Simulation summary

Calculations on hexagonal YTeH (P63/mmc, No. 194) with WC yield an enthalpy of formation of -1.25 eV per atom.

With BLYP, we obtain for tetragonal Ba2MgSe2Cl2 (I4/mmm, No. 139) an enthalpy of formation of -2.05 eV per atom.

Calculations on rhombohedral Sc6YBiO12 (R-3, No. 148) with HSE06 yield an enthalpy of formation of -3.27 eV per atom.

With HSE06, we obtain for tetragonal K2AsOF5 (I4mm, No. 107) an enthalpy of formation of -2.43 eV per atom.